DFT results

According to DD-RSH-CAM, Li on Sn's site in rutile SnO2 in P42/mnm has a distance from the Li atom to its nearest neighbour, O (charge -1) of 2.11 Å, a displacement of the Li atom from the lattice site (charge -1) of 0.01 Å, a distance from the Li atom to its nearest neighbour, O (charge -2) of 2.04 Å, a displacement of the Li atom from the lattice site (charge -2) of 0.15 Å, a distance from the Li atom to its nearest neighbour, O (charge -3) of 2.14 Å and a displacement of the Li atom from the lattice site (charge -3) of 0.01 Å.
According to HSE06, Li substituting for Ga in indium gallium zinc oxide (ZnInGaO4) in R3m, No. 160 has a distance from the Li atom to its nearest neighbour, O (charge +2) of 1.71 Å, a displacement of the Li atom from the lattice site (charge +2) of 0.74 Å, a distance from the Li atom to its nearest neighbour, O (charge +1) of 1.85 Å, a displacement of the Li atom from the lattice site (charge +1) of 0.29 Å, a distance from the Li atom to its nearest neighbour, O (charge 0) of 1.86 Å and a displacement of the Li atom from the lattice site (charge 0) of 0.24 Å.